Computed values

CrCoO4 [I4_1md] was studied in r2SCAN+U, where its Im ε_inter at ħω = 0.5 eV equals 23, its Im ε_inter at ħω = 0.75 eV equals 21, its Im ε_inter at ħω = 1 eV equals 18, its Im ε_inter at ħω = 1.25 eV equals 9.9, its Im ε_inter at ħω = 1.5 eV equals 6.8 and its Im ε_inter at ħω = 2 eV equals 3.1.

Pt9Ta2Sc [P4/mmm] was studied in r2SCAN, where its Im ε_inter at ħω = 3 eV equals 31 and its Im ε_inter at ħω = 5 eV equals 8.8.

Within r2SCAN, BiPd3Se [Imma] is found to have an Im ε_inter at ħω = 3 eV of 11 and an Im ε_inter at ħω = 5 eV of 6.2.

Within r2SCAN, Ba4Mg3Au [P4/mmm] is found to have an Im ε_inter at ħω = 0.5 eV of 40, an Im ε_inter at ħω = 0.75 eV of 28, an Im ε_inter at ħω = 1 eV of 17, an Im ε_inter at ħω = 1.25 eV of 11, an Im ε_inter at ħω = 1.5 eV of 7.8 and an Im ε_inter at ħω = 2 eV of 12.

Within r2SCAN, ErNiGa4 [Cmcm] is found to have an Im ε_inter at ħω = 3 eV of 19 and an Im ε_inter at ħω = 5 eV of 7.9.

Within r2SCAN, GaMnMoC [P6_3mc] is found to have an Im ε_inter at ħω = 3 eV of 16 and an Im ε_inter at ħω = 5 eV of 13.

Within r2SCAN, InVTi6 [R-3m] is found to have an Im ε_inter at ħω = 0.5 eV of 41, an Im ε_inter at ħω = 0.75 eV of 33, an Im ε_inter at ħω = 1 eV of 28, an Im ε_inter at ħω = 1.25 eV of 28, an Im ε_inter at ħω = 1.5 eV of 24 and an Im ε_inter at ħω = 2 eV of 21.

ordered AuSb0.5As0.5 [R-3m] was studied in r2SCAN, where its Im ε_inter at ħω = 0.5 eV equals 180, its Im ε_inter at ħω = 0.75 eV equals 100, its Im ε_inter at ħω = 1 eV equals 44, its Im ε_inter at ħω = 1.25 eV equals 25, its Im ε_inter at ħω = 1.5 eV equals 22 and its Im ε_inter at ħω = 2 eV equals 16.

SnCaSrN [Cmcm] was studied in r2SCAN, where its Im ε_inter at ħω = 0.5 eV equals 0.23, its Im ε_inter at ħω = 0.75 eV equals 1.2, its Im ε_inter at ħω = 1 eV equals 4.8, its Im ε_inter at ħω = 1.25 eV equals 4.4, its Im ε_inter at ħω = 1.5 eV equals 4.3 and its Im ε_inter at ħω = 2 eV equals 7.7.

Within r2SCAN+rVV10, Bi2AgSr [P4/nmm] is found to have an Im ε_inter at ħω = 0.5 eV of 111, an Im ε_inter at ħω = 0.75 eV of 51, an Im ε_inter at ħω = 1 eV of 19, an Im ε_inter at ħω = 1.25 eV of 7.9, an Im ε_inter at ħω = 1.5 eV of 4.8 and an Im ε_inter at ħω = 2 eV of 3.0.

Pt3RhSr2Sb4 [P-4m2] was studied in r2SCAN, where its Im ε_inter at ħω = 0.5 eV equals 39, its Im ε_inter at ħω = 0.75 eV equals 34, its Im ε_inter at ħω = 1 eV equals 28, its Im ε_inter at ħω = 1.25 eV equals 24, its Im ε_inter at ħω = 1.5 eV equals 18 and its Im ε_inter at ħω = 2 eV equals 10.

PtAgZn4 [C2/m] was studied in r2SCAN, where its Im ε_inter at ħω = 3 eV equals 11 and its Im ε_inter at ħω = 5 eV equals 6.4.

AuLaSi [P-6m2] was studied in r2SCAN, where its Im ε_inter at ħω = 3 eV equals 8.9 and its Im ε_inter at ħω = 5 eV equals 9.7.

Within r2SCAN, HfAgGa2 [P4/mmm] is found to have an Im ε_inter at ħω = 3 eV of 15 and an Im ε_inter at ħω = 5 eV of 9.2.

Sn8PdY4 [Pmm2] was studied in r2SCAN, where its Im ε_inter at ħω = 0.5 eV equals 80, its Im ε_inter at ħω = 0.75 eV equals 47, its Im ε_inter at ħω = 1 eV equals 31, its Im ε_inter at ħω = 1.25 eV equals 27, its Im ε_inter at ħω = 1.5 eV equals 24 and its Im ε_inter at ħω = 2 eV equals 20.

Within r2SCAN, Ir9LaSr2 [R-3m] is found to have an Im ε_inter at ħω = 3 eV of 16 and an Im ε_inter at ħω = 5 eV of 8.9.